Compound	Symmetry	System	Method	Remark	Volume [Å³/atom]
LaRhCoGe2	I4/mmm	random alloy	DFT (r2SCAN)	-	18.1
Nb$_2$AuS$_6$	C2/m, #12	-	r²SCAN+rVV10	-	19.8
FeCu$_4$Ge$_2$S$_7$	C2, #5	-	DFT (r2SCAN)	-	18.3
In$_{0.938}$Co$_{0.062}$Sb	F$\bar{4}$3m, #216	random-alloy phase	r²SCAN+rVV10	-	33.9
In$_2$V$_{0.625}$Ti$_{0.375}$O$_5$	Pna2$_1$, #33	random-alloy phase	r²SCAN+U	-	11.8
SbP$_2$	C2/m, #12	-	r²SCAN+rVV10	-	24.7
SrCs$_5$	Cmmm, #65	-	DFT (r2SCAN)	-	105.2
CdSeTe (75% Te)	P6$_3$mc, #186	random-alloy phase	r²SCAN+rVV10	-	33.0
Gd$_3$Nb$_{0.5}$Sb$_{0.5}$O$_7$	Cmcm, #63	random-alloy phase	DFT (r2SCAN)	The cell didn't keep the structure that is given, since the atoms of one kind of site moved 0.18 Å together, so its values are those of a distorted form	13.7
V$_{0.65}$Ti$_{0.35}$O$_2$	Pnma, #62	random-alloy phase	r²SCAN+U	-	10.9
Ru$_{0.75}$Co$_{0.25}$Si	P2$_1$3, #198	random-alloy phase	DFT (r2SCAN)	Its Co was calculated without spin, though such an ion may have a moment. In our three tests the state with spin was the lower, so these values may be a wrong state's	12.5
AgAl(Te$_{0.375}$S$_{0.625}$)$_2$	I$\bar{4}$2d, #122	random-alloy phase	r²SCAN+rVV10	-	24.1
Ruddlesden–Popper V$_2$Sr$_3$O$_7$	-	-	r²SCAN+U	-	12.6
Sc$_{0.5}$Sr$_{0.5}$Ge	Cmcm, #63	random-alloy phase	DFT (r2SCAN)	-	23.7
Ti3VN4	Cmmm	-	DFT (r2SCAN)	-	9.4
Zn4Te3Se	P-43m	-	r²SCAN+rVV10	-	26.6